ScRhPt2 (space group P4/mmm) (on the lattice of ScRhAu2) was studied in HSE, where its D(E) averaged from about 0.2 eV below to about 0.2 eV above EF equals 0.727 states/eV per atom and its ⟨vF⟩ equals 4.784 10⁵ m/s.
orthorhombic PdSi (palladium monosilicide) (space group Cmcm) was studied in GGA-PBEsol, where its D(E) averaged from about 0.2 eV below to about 0.2 eV above EF equals 0.269 states/eV per atom, its ⟨vF⟩ equals 5.341 10⁵ m/s, its direction-averaged ωp equals 4.038 eV and its ρ × λ (directional average) equals 20.02 10⁻¹⁶ Ω m².